{"compound": "beta-Si3N4", "system": "As-for-N substitution, charge state +2, at the N site with 3 Si neighbors at 1.73 Å", "method": "r2SCAN meta-GGA", "net Bader charge of one nitrogen atom located 2.0 Å from the centre of the defect [e]": -2.03, "3-atom average of the Si net atomic charge (Bader) at 2.2 Å from the defect center [e]": 2.96, "3-atom average of the N net atomic charge (Bader) at 2.9 Å from the defect center [e]": -2.31, "3-atom average of the N net atomic charge (Bader) at 3.0 Å from the defect center [e]": -2.31, "3-atom average of the Si net atomic charge (Bader) at 3.1 Å from the defect center [e]": 3.06, "net Bader charge of one nitrogen atom located 3.1 Å from the centre of the defect [e]": -2.28}
{"compound": "wurtzite GaN", "space_group": "P63mc", "system": "F on N's site next to a vacancy of Ga, charge -1", "method": "r2SCAN meta-GGA", "2-atom average of the N net atomic charge (Bader) at 3.9 Å from the defect center [e]": -1.61, "2-atom average of the Ga net atomic charge (Bader) at 4.1 Å from the defect center [e]": 1.61}
{"compound": "silicon (100) surface (2×1) whose dimers each carry one hydrogen atom and one OH group, with all the groups on the same side of the row", "system": "N atom (in C8H25N4Zr; bonded to H, 2 C and Zr; donating an H bond to O) of reacted Zr(NMe2)4 (turned into C8H25N4Zr (with H from the slab, on O)), adsorbed at a surface density of 0.85 × 10¹⁴ per cm²", "method": "r2SCAN on r2SCAN+rVV10 geometries", "remark": "other products may be lower", "ground-state partial charge on N from Bader analysis [e]": -1.21, "Bader charge of N with the core hole (hole charge included) [e]": -1.22, "increase in the adsorbate's Bader electron population with the core hole (an overestimate of the charge transfer)": 0.10}
{"compound": "Mo(110) surface with a 1/2 ML (2×1) oxygen overlayer in threefold sites", "system": "N atom (bonded to 2 C and Hf, and to 2 Mo of the surface) of intact adsorbed Hf(NMe2)4, adsorbed at a surface density of 0.89 × 10¹⁴ per cm²", "method": "r2SCAN on r2SCAN+rVV10 geometries", "remark": "partly dissociated, with a bond stretched by over 18%; at best metastable, as a reacted form is lower", "ground-state partial charge on N from Bader analysis [e]": -1.25, "Bader charge of N with the core hole (hole charge included) [e]": -1.19, "increase in the adsorbate's Bader electron population with the core hole (an overestimate of the charge transfer)": 0.51}
{"compound": "hydroxylated α-Al2O3(0001), with 15.3 bridging OH per nm²", "system": "N atom (in C6H16HfN2; bonded to 2 C and Hf; accepting an H bond from O; one of 2 alike) of the adsorbed product of the step O-H* + O-Hf(NEtMe)3* → (O)2Hf(NEtMe)2* + HNEtMe (earlier: Hf(NEtMe)4 binds at O-H and loses NEtMe as HNEtMe), coverage 0.73 per nm²", "method": "r2SCAN on r2SCAN+rVV10 geometries", "remark": "the product may have lower forms", "ground-state partial charge on N from Bader analysis [e]": -1.31, "Bader charge of N with the core hole (hole charge included) [e]": -1.21, "increase in the adsorbate's Bader electron population with the core hole (an overestimate of the charge transfer)": 0.20}
{"compound": "Al3Sc", "space_group": "Pm-3m", "system": "N trapped at a vacancy of Sc, N next to 4 Al and 1 Sc", "method": "r2SCAN meta-GGA", "N Bader charge [e]": -2.62, "QTAIM atomic basin volume of N [Å³]": 17.4}
{"compound": "clean, distorted cubic TaN(100) surface", "system": "N atom (bonded to 2 Ta of the surface) of reacted NF3 (split into N (on Ta) and 3 × F (on Ta)), adsorbed at a surface density of 0.65 × 10¹⁴ per cm²", "method": "r2SCAN on r2SCAN+rVV10 geometries", "remark": "the thin slab distorts; the surface is metastable, as it has a lower form; other products may be lower", "ground-state partial charge on N from Bader analysis [e]": -1.28, "Bader charge of N with the core hole (hole charge included) [e]": -1.13, "increase in the adsorbate's Bader electron population with the core hole (an overestimate of the charge transfer)": 0.86}
{"compound": "a-SiO2 (4.1 OH/nm²)", "system": "N atom (in a molecule with no bond to the surface; bonded to H, C and Si) of intact adsorbed SiH2(NHtBu)2, adsorbed at a surface density of 0.69 × 10¹⁴ per cm²", "method": "r2SCAN on r2SCAN+rVV10 geometries", "remark": "one small patch, and a learned potential made the glass; the surface is metastable, as it has a lower form", "ground-state partial charge on N from Bader analysis [e]": -1.59, "Bader charge of N with the core hole (hole charge included) [e]": -1.39, "increase in the adsorbate's Bader electron population with the core hole (an overestimate of the charge transfer)": 0.07}
{"compound": "Ir(111), with a quarter layer of O in fcc hollows (2×2)", "system": "N atom (bonded to 2 C and Ta; N-C 1.40 to 1.46 Å, N-Ta 2.07 Å; one of 3 alike) of intact adsorbed Ta(NMe2)5, coverage 0.98 per nm²", "method": "r2SCAN on r2SCAN+rVV10 geometries", "remark": "at best metastable, as a reacted form is lower", "ground-state partial charge on N from Bader analysis [e]": -1.26, "Bader charge of N with the core hole (hole charge included) [e]": -1.21, "increase in the adsorbate's Bader electron population with the core hole (an overestimate of the charge transfer)": 0.57, "range of initial-state N 1s core-level shifts among like atoms (max − min) [eV]": 0.16}
{"compound": "Cu", "space_group": "Fm-3m, #225", "system": "interstitial N, supercell, N_sites = 108", "method": "r2SCAN meta-GGA", "N Bader charge [e]": -1.20, "nearest N–Cu separation [angstrom]": 1.92, "nearest-neighbour coordination of nitrogen": 6, "trace of the relaxation volume tensor [Å³]": 10.0, "isotropic elastic dipole P_iso [eV]": 10.2}
{"compound": "AlN", "system": "Ga–H defect pair (Ga_Al–H_i), in the q = +1 charge state", "method": "r2SCAN meta-GGA", "net Bader charge of one nitrogen atom located 1.0 Å from the centre of the defect [e]": -1.78, "2-atom average of the N net atomic charge (Bader) at 2.4 Å from the defect center [e]": -2.20, "2-atom average of the Al net atomic charge (Bader) at 2.5 Å from the defect center [e]": 2.42, "net Bader charge of one nitrogen atom located 2.7 Å from the centre of the defect [e]": -2.40, "net Bader charge of one nitrogen atom located 2.8 Å from the centre of the defect [e]": -2.21, "net Bader charge of one aluminum atom located 2.8 Å from the centre of the defect [e]": 2.40}
{"compound": "bare Ru(0001)", "system": "N atom (in C8H24N4Ta; bonded to 2 C and Ta) of the adsorbed product of the step Ta(NMe2)5 → Ta(NMe2)4* + NMe2*, coverage 0.99 per nm²", "method": "r2SCAN on r2SCAN+rVV10 geometries", "remark": "the product may have lower forms; the hole is probably overscreened in this small cell; a charge-transfer final state, so the main line may lie higher", "Bader charge of N with the core hole (hole charge included) [e]": -1.18, "increase in the adsorbate's Bader electron population with the core hole (an overestimate of the charge transfer)": 0.85}
{"compound": "one nitrogen atom introduced into the amorphous WN structure", "system": "in one cell, at the most stable site, with nearby atoms W 2.00, W 2.09, W 2.17, W 2.23, W 2.33 Å away", "method": "r2SCAN meta-GGA", "remark": "a learned potential made the glass", "q_Bader(N) [e]": -1.44, "approximate partial volume of N [Å³]": 3.1, "maximum host-atom displacement (W atom) [angstrom]": 0.74}
{"compound": "hydroxylated m-HfO2(001) slab with 7.6 bridge-bonded OH per nm² of surface", "system": "N atom (in C8H25HfN4; bonded to H, 2 C and Hf; donating an H bond to O) of reacted Hf(NMe2)4 (turned into C8H25HfN4 (with H from the slab, on Hf and O)), adsorbed at a surface density of 0.95 × 10¹⁴ per cm²", "method": "r2SCAN on r2SCAN+rVV10 geometries", "remark": "other products may be lower", "ground-state partial charge on N from Bader analysis [e]": -1.27, "Bader charge of N with the core hole (hole charge included) [e]": -1.25, "increase in the adsorbate's Bader electron population with the core hole (an overestimate of the charge transfer)": 0.15}
{"compound": "amorphous InGaZnO4 with 6.9 OH per nm²", "system": "N atom (bonded to 2 C and Ti, and to Ga of the surface) of intact adsorbed Ti(NMe2)4, coverage 0.86 per nm²", "method": "r2SCAN on r2SCAN+rVV10 geometries", "remark": "one small patch, and a learned potential made the glass; the surface is metastable, as it has a lower form", "ground-state partial charge on N from Bader analysis [e]": -1.25, "Bader charge of N with the core hole (hole charge included) [e]": -1.20, "increase in the adsorbate's Bader electron population with the core hole (an overestimate of the charge transfer)": 0.23}
{"compound": "bare MgO(100) surface", "system": "N atom (bonded to 2 C and Ti) of intact adsorbed Ti(NMe2)4, adsorbed at a surface density of 0.71 × 10¹⁴ per cm²", "method": "r2SCAN on r2SCAN+rVV10 geometries", "ground-state partial charge on N from Bader analysis [e]": -1.22, "Bader charge of N with the core hole (hole charge included) [e]": -1.19, "increase in the adsorbate's Bader electron population with the core hole (an overestimate of the charge transfer)": 0.17}
{"compound": "bare NiAl(110) surface", "system": "N atom (bonded to O, and to 2 Ni and Al of the surface) of intact adsorbed NO, adsorbed at a surface density of 1.08 × 10¹⁴ per cm²", "method": "r2SCAN on r2SCAN+rVV10 geometries", "ground-state partial charge on N from Bader analysis [e]": -1.01, "Bader charge of N with the core hole (hole charge included) [e]": -0.95, "increase in the adsorbate's Bader electron population with the core hole (an overestimate of the charge transfer)": 0.78}
{"compound": "bare (-111) surface of monoclinic ZrO2", "system": "N atom (in C6H18HfN3; bonded to 2 C and Hf, and to Zr of the surface; one of 2 alike) of the adsorbed product of the step Hf(NMe2)4 → Hf(NMe2)3* + NMe2*, adsorbed at a surface density of 0.75 × 10¹⁴ per cm²", "method": "r2SCAN on r2SCAN+rVV10 geometries", "remark": "the product may have lower forms", "ground-state partial charge on N from Bader analysis [e]": -1.34, "Bader charge of N with the core hole (hole charge included) [e]": -1.23, "increase in the adsorbate's Bader electron population with the core hole (an overestimate of the charge transfer)": 0.23, "range of initial-state N 1s core-level shifts among like atoms (max − min) [eV]": 0.34}
{"compound": "GaAs", "system": "N–vacancy defect pair (N_As–V_As), charge +1, atom: N with 4 Ga at 1.97 to 2.11 Å, part of the defect", "method": "r2SCAN meta-GGA", "ground-state q_Bader(N) [e]": -1.34}
{"compound": "bare TiN(100) surface", "system": "N atom (bonded to 2 C and Zr, and to Ti of the surface; N-C 1.46 Å, N-Zr 2.20 Å, N-surface Ti 2.27 Å) of intact adsorbed ZrCp(NMe2)3, adsorbed at a surface density of 0.86 × 10¹⁴ per cm²", "method": "r2SCAN on r2SCAN+rVV10 geometries", "ground-state partial charge on N from Bader analysis [e]": -1.29, "Bader charge of N with the core hole (hole charge included) [e]": -1.22, "increase in the adsorbate's Bader electron population with the core hole (an overestimate of the charge transfer)": 0.69}
{"compound": "4H-SiC(0001), with one OH on each top Si atom", "system": "N atom (in C8H25HfN4; bonded to 2 C and Hf) of reacted Hf(NMe2)4 (turned into C8H25HfN4 (with H from the slab, on O)), coverage 1.02 per nm²", "method": "r2SCAN on r2SCAN+rVV10 geometries", "remark": "an idealized termination; other products may be lower", "ground-state partial charge on N from Bader analysis [e]": -1.28, "Bader charge of N with the core hole (hole charge included) [e]": -1.20, "increase in the adsorbate's Bader electron population with the core hole (an overestimate of the charge transfer)": 0.14}
{"compound": "h-BN", "space_group": "P63/mmc, #194", "system": "B vacancy, at the measured lattice, charge -3, atom: N with 3 B at 1.42 to 1.66 Å, 1.9 Å from the defect", "method": "r2SCAN meta-GGA", "ground-state q_Bader(N) [e]": -2.18, "shift in the QTAIM atomic charge of N from its value in the defect-free crystal [e]": 0.04}
{"compound": "bare RuAl(110) surface", "system": "N atom (bonded to O and Co, and to 2 Ru and Al of the surface) of intact adsorbed Co(CO)3(NO), adsorbed at a surface density of 1.00 × 10¹⁴ per cm²", "method": "r2SCAN on r2SCAN+rVV10 geometries", "remark": "at best metastable, as a reacted form is lower", "ground-state partial charge on N from Bader analysis [e]": -0.52, "Bader charge of N with the core hole (hole charge included) [e]": -0.69, "increase in the adsorbate's Bader electron population with the core hole (an overestimate of the charge transfer)": 0.99}
{"compound": "CoSi2(111) without adsorbates, its outer trilayer consisting of one Co plane between two Si planes", "system": "N atom (in C8H21N2Si; bonded to H, C and Si) of reacted SiH2(NHtBu)2 (split into C8H21N2Si (on Co and Si) and H (on Co and Si)), adsorbed at a surface density of 0.91 × 10¹⁴ per cm²", "method": "r2SCAN on r2SCAN+rVV10 geometries", "remark": "other products may be lower", "ground-state partial charge on N from Bader analysis [e]": -1.59, "Bader charge of N with the core hole (hole charge included) [e]": -1.40, "increase in the adsorbate's Bader electron population with the core hole (an overestimate of the charge transfer)": 0.55}
{"compound": "ZnO", "system": "N–Si defect pair (N_O–Si_Zn), charge +1, atom: N with 1 Si at 1.69 Å and 3 Zn at 1.99 Å, part of the defect", "method": "r2SCAN meta-GGA", "ground-state q_Bader(N) [e]": -1.86}
{"compound": "2H-WSe2", "system": "N–O defect pair (N_Se–O_Se), 2H polytype, at the measured lattice, charge -1, atom: N with 3 W at 2.02 Å and 1 O at 2.40 Å, part of the defect", "method": "r2SCAN meta-GGA", "ground-state q_Bader(N) [e]": -1.22}
{"compound": "TaN(001)/a-HfO2/TaN(001) MIM structure", "system": "N atom (bonded to 5 Ta at 2.20 to 2.24 Å; in the electrode's outer plane) in a stack", "method": "r2SCAN meta-GGA", "remark": "one small model of the interface", "Bader partial charge q of nitrogen (ground state) [e]": -1.73}
{"compound": "sinoite (Si2N2O)", "system": "F–N defect pair (F_O–N_O), in the q = 0 charge state", "method": "r2SCAN meta-GGA", "net Bader charge of one nitrogen atom located 1.6 Å from the centre of the defect [e]": -2.23, "2-atom average of the Si net atomic charge (Bader) at 2.1 Å from the defect center [e]": 3.10, "2-atom average of the N net atomic charge (Bader) at 2.3 Å from the defect center [e]": -2.30, "2-atom average of the Si net atomic charge (Bader) at 2.3 Å from the defect center [e]": 3.08, "2-atom average of the N net atomic charge (Bader) at 2.6 Å from the defect center [e]": -2.30, "2-atom average of the N net atomic charge (Bader) at 3.4 Å from the defect center [e]": -2.31}
{"compound": "gaseous pyrrole", "system": "N atom (bonded to H and 2 C), in the isolated-molecule limit", "method": "r2SCAN on r2SCAN+rVV10 geometries", "ground-state partial charge on N from Bader analysis [e]": -1.34, "Bader charge of N with the core hole (hole charge included) [e]": -1.22}
{"compound": "gaseous (dimethylamino)trimethylsilane (SiMe3(NMe2))", "system": "N atom (bonded to 2 C and Si), in the isolated-molecule limit", "method": "r2SCAN on r2SCAN+rVV10 geometries", "ground-state partial charge on N from Bader analysis [e]": -1.53, "Bader charge of N with the core hole (hole charge included) [e]": -1.32}